Within transition-state theory on optB88-vdW//r²SCAN+rVV10, the reaction [CH3O]* + HfCl4 → Cl* + [CH3O]HfCl3 at a full inhibitor layer of trimethoxy(propyl)silane (bound by Si(nPr)(OMe)3 → SiC5H13O2* + CH3O*; 1.7 per nm²) on bare TiN(100) (1.78 nm² cell, gas at 10 Pa) (remark: not checked against measurements; from a constrained structure, not a true saddle; in the adsorbed product the ligand only bridges to the surface; its electronic state is in doubt; the top may be a constrained point on the way into the layer; with estimated vibrations) is found to have a log10 of the net rate per site in s⁻¹, ignoring competing reactions (150 °C) of 3.4, a log10 of the net rate per site in s⁻¹, ignoring competing reactions (250 °C) of 2.6 and a log10 of the net rate per site in s⁻¹, ignoring competing reactions (350 °C) of 2.0.
Within RPBE on rescaled rev-vdW-DF2 geometries, iodine incorporated at one Si lattice site 5.6 Å beneath the ZrSi2(021) surface (Si-terminated) (axes c < a < b) (remark: the same calculation in rev-vdW-DF2 missed its lab check on pure metals) is found to have a substitution energy (I taken from gaseous HI minus ½ H2, Si returned to solid Si) of 3.54 eV.
Within r²SCAN ΔSCF on HSE06 geometries, an O atom (bonded to 1 Si at 1.66 Å and 1 P at 1.66 Å with an angle of 152°; bonded to the added P; 0.1 Å into the Si0.75Ge0.25 from the Si0.75Ge0.25/SiO2 interface at the channel's upper face) at a Si dangling bond (backed by one Ge, one O and one Si) with P in place of the Si (charge 0; 0.5 Å into the Si0.75Ge0.25 from the Si0.75Ge0.25/SiO2 interface at the channel's upper face) in a stack of HfO2/SiO2 on (001) Si0.75Ge0.25 coherently strained to silicon (remark: atoms' shifts narrowly missed their lab check; one small model of the interface; the alloy is an ordered stand-in) is found to have a core-level O 1s binding-energy shift (relative to the same atom without the defect) of 0.10 eV.
the gas-phase dissociative electron attachment e⁻ + MoO2I2 → MoOI2⁻ + O was studied in CCSD(T)//ωB97X-D3(BJ) (remark: not checked against measurements; some of this molecule's thresholds have a large triples correction), where its thermochemical threshold energy at 0 K equals 3.76 eV.